{"compound": "MnPO2S2", "space_group": "Pm", "system": "at 8 GPa", "method": "GGA-PBEsol", "magnetic moment [μB/atom]": 0.32}
{"compound": "W₂S₃Se", "space_group": "P-3m1, no. 164", "system": "P-3m1 ordering, 20% unlike pairs", "method": "PBE+D3(BJ)", "formation energy [eV/atom]": -0.84}